DFT results

| compound | space group | case | method | result | measured |
|---|---|---|---|---|---|
| orthorhombic Fe$_{2}$KF$_{7}$ | Immm, no. 71 | - | DFT (PBE) | largest local moment 3.79 Bohr magnetons; saturation magnetization 0.00 T; magnetic energy difference ΔE = E$_{other}$ − E$_{FM}$ (lowest-energy other order) -227 meV per magnetic atom | - |
| orthorhombic HfTlCsO$_{3}$ | Cmcm, no. 63 | gap: HSE06, wavelength: 589, thickness: 500 | r2SCAN with independent particles and HSE06's gap, at 589 nm | index of refraction at λ = 589 nm (if hν is below the direct bandgap) 1.99; birefringence Δn at 589 nm for a photon energy below the direct gap 0.022 | - |
| orthorhombic Cu$_{2}$BaS$_{2}$ | Fmmm, no. 69 | - | r2SCAN meta-GGA | theoretical electronic band gap 1.2 eV | Cu2BaS2 (α, Pnma): band gap = 2.3 eV |
| tetragonal AlInK$_{2}$Te$_{4}$ | I-4, no. 82 | - | r2SCAN meta-GGA | theoretical electronic band gap 2.1 eV | - |